First-principles data

- TaNbC2 (P-6m2), biaxial ε∥ = -2.4%, (0001) plane: DFT (LDA) out-of-plane strain normal to (0001) 1.095 %
- SrTiO3 (P63/mmc), biaxial ε∥ = +3.6%, (0001) plane: DFT-PBE out-of-plane strain normal to (0001) -1.921 %
- Pb2Bi2Se5 (P-3m1), biaxial ε∥ = -2%, (0001) plane: rev-vdW-DF2 out-of-plane strain normal to (0001) 2.218 %
- CdZn3O4 (R3m), biaxial ε∥ = -1.5%, (0001) plane: DFT-PBEsol out-of-plane strain normal to (0001) 1.289 %
- As8Te9 (R-3m), biaxial ε∥ = -1.5%, (0001) plane: PBE+D3(BJ) out-of-plane strain normal to (0001) 1.722 %
- 51R-SiC (R3m), biaxial ε∥ = +1.6%, (0001) plane: DFT-PBE out-of-plane strain normal to (0001) -0.293 %
- Cd2Zn2S3Se (P3m1), biaxial ε∥ = -1.5%, (0001) plane: DFT-PBEsol out-of-plane strain normal to (0001) 1.145 %
- VN (P63mc), biaxial ε∥ = +1.5%, (0001) plane: DFT-PBE out-of-plane strain normal to (0001) -1.248 %
- tetradymite-type Sb2SeTe2, biaxial ε∥ = +0.75%, (0001) plane: PBE+D3(BJ) out-of-plane strain normal to (0001) -0.839 %
- CdZnS2 (P3m1), biaxial ε∥ = +3%, (0001) plane: DFT-PBE out-of-plane strain normal to (0001) -2.033 %
- La2NiZnS6 (R-3), biaxial ε∥ = +3%, (0001) plane: DFT-PBE out-of-plane strain normal to (0001) -3.424 %
- LaSb5O12 (R-3m), biaxial ε∥ = -2.4%, (0001) plane: DFT-PBEsol out-of-plane strain normal to (0001) 1.748 %
- GaBBi2 (P3m1), biaxial ε∥ = +1.6%, (0001) plane: DFT-PBE out-of-plane strain normal to (0001) -0.783 %
- InGa2N3 (P3m1), biaxial ε∥ = +1%, (0001) plane: DFT-PBEsol out-of-plane strain normal to (0001) -0.555 %
- Pb5SiC2 (P3m1), -1.5% biaxial strain in the (0001) plane: DFT-PBEsol out-of-plane strain normal to (0001) 1.517 %
- CrNiAs (P-62m), -3.6% biaxial strain in the (0001) plane: DFT-PBE out-of-plane strain normal to (0001) 3.509 %